Formula; Symmetry; System; Functional; Remark; Result
cubic rubidium hexaiodoplatinate; -; -; GGA-PBE; doubtful; hole effective mass m_h* harmonically averaged over directions 0.915 m_0
YSc2InN4; P2/m; +0.5% uniaxial strain along [001]; r²SCAN; -; "hole effective mass m_h* harmonically averaged over directions 0.442 m_0; strain energy per atom 0.291 meV per atom; applied uniaxial stress (σ > 0 for tension) 1.603 GPa"
TeBr2; P42/mnm; at 2 GPa; PBEsol+D3(BJ); -; hole effective mass m_h* harmonically averaged over directions 0.407 m_0
Al2 Ga1 In1 O6; Cm; -; mBJ; -; hole effective mass m_h* harmonically averaged over directions 3.550 m_0